Computed values

When the francium thallium sulfide FrTlS4 (P1) is calculated with HSE06, the calculated Eg (direct) is 2.25 eV, the calculated electronic band gap Eg with SOC included is 1.95 eV and the calculated Eg^dir (with SOC) is 2.06 eV.